First-principles data

r²SCAN run on Al2 Be1 Mg1 N6 Si2 (space group P1) finished: mass density = 3.21 g cm⁻³, ΔE vs. competing phases = 45 meV per atom, E_coh = 5.65 eV/atom
r²SCAN run on In1 Te2 Y1 (space group R-3m) finished: magnetization M = 0.00 μB per atom